First-principles data

hybrid DFT (HSE06) predicts that the Ga_Si–H_i center in 4H-SiC (4H polytype, charge -1, spin 1/2, on the quasi-cubic site of Si, about Cs symmetry, nucleus: Si with 4 C at 1.88 to 1.89 Å, 3.97 Å from the atom with the most spin) (remark: this charge is never the stable one; the isotropic part lacks core polarization) has a weakest principal silicon-29 hyperfine coupling of -26.0 MHz, a ²⁹Si principal hyperfine coupling constant (intermediate in magnitude) of -26.2 MHz and a ²⁹Si principal hyperfine coupling constant of largest magnitude of -35.7 MHz. HISS + transition-state theory with a kT/h prefactor gives a near-interface trivalent carbon defect (C in place of a top-layer Si, bound to three C) in model 4 of the polar-face SiO2/4H-SiC stack (0.9 Å into the 4H-SiC from interface 1, the Si face, (0001), of 4H-SiC against SiO2, total charge 0, reaction: C-Cl + H2O → C-OH + HCl) (remark: one path at one site in one model; the bonds that change differ from those named; not checked against measurements) a log10(k_forward [s⁻¹]), ZPE included, at 125 °C of -20.1, a log10(k_forward [s⁻¹]), ZPE included, at 400 °C of -6.4, a log10(k_reverse [s⁻¹]) at 125 °C, incl. ZPE of -17.3 and a log10(k_reverse [s⁻¹]) at 400 °C, incl. ZPE of -4.8. ωB97M-V/SMD//B3LYP-D4 with no outer waters predicts that [V(H2O)6]³⁺ + C2H3O2⁻ ⇌ [V(C2H4O2)(OH)(H2O)4]²⁺ + H2O in water (ligand, in any protonation state: acetate) (remark: this method missed its lab check; the method's mean absolute error on like measurements is 9.3 log units) has a log₁₀ K_bind (25 °C) of 14.9 and a standard-state reaction Gibbs free energy (25 °C) of -85.3 kJ/mol. ωB97M(2) with measured sublimation enthalpies and rev-vdW-DF2's formation energy of the solid gives the reaction 2 Ni(iPr-amd)2(g) + 6 Al(CH3)2Cl(g) → Ni2Al3(s) + 3 Al(CH3)Cl2(g) + 2 HiPr-amd(g) + 2 CH3CHCH2(g) + 2 CH3CCH(g) + 2 CH3CN(g) + 7/2 C2H2(g) + 2 HCN(g) + 12 H2(g) (HiPr-amd: N,N'-diisopropylacetamidine, iPr-amd: N,N'-diisopropylacetamidinate) (remark: the same calculation in ωB97M-V missed its lab check) a ΔHr at 298 K of 16.82 eV. r2SCAN+rVV10 predicts that a wurtzite Al0.67Sc0.33N(0001) capacitor with short-circuited Pt(111) electrodes (8 cation planes thick, ordered alloy with zigzag chains of the rarer cation, fcc Pt strained to fit the film, abrupt single-domain model, polarized from bottom to top, with one N vacancy in the layer of cation plane 7 from the bottom, one per 55 Å², neutral cell) (remark: not checked against measurements) has a shortest vacancy–Sc distance after geometry optimization of 2.13 angstrom and a shortest vacancy–Al distance after geometry optimization of 1.90 angstrom. DFT (r2SCAN) predicts that polar orthorhombic ZrO2 (space group Pca2_1) with 6.25% of the cations replaced by La and 3.12% by Mo (0 GPa, one Zr29La2MoO64 quasirandom supercell, spatially uniform +P to −P switching, cross-plane oxygen motion through Pbcm) (remark: not checked against measurements) has a transition-state energy for polarization switching, relative to the initial polar state of 135.7 meV per formula unit, an energy of the switched state relative to the initial state, with the dopant sites unchanged of 6.5 meV per formula unit and a half of the polarisation reversal 2P_s along the c-axis of 70.4 μC/cm². RPBE//rev-vdW-DF2 predicts that the reaction Ir(hfac)(CO)2(g) + chd(g) → Ir(s) + 7/6 C6H6(g) + 2 CF3CHO(g) + 2 CO(g) (chd: 1,3-cyclohexadiene, hfac: hexafluoroacetylacetonate) (remark: this method missed its lab check, putting depositions too far uphill) has a reaction energy (electronic) of 1.40 eV, a reaction free energy at 200 °C with each gas at 1 bar of -1.33 eV, a reaction free energy at 300 °C with each gas at 1 bar of -1.84 eV and a reaction free energy at 400 °C with each gas at 1 bar of -2.35 eV. DFT (PBEsol) gives polar orthorhombic (Pca21) ZrO2 with N on 1.56% of the anion sites and F on 1.56% of the anion sites (σ = 0, Zr32O62NF cell, uniform +P → tetragonal → −P switching) (remark: the same calculation in r2SCAN+rVV10 missed its lab check; real films switch at far lower fields) an intrinsic coercive field from the maximum slope of the switching path, forward of 10.9 MV/cm and a backward-switching intrinsic Ec, from the steepest gradient of the energy–polarization path of 10.3 MV/cm.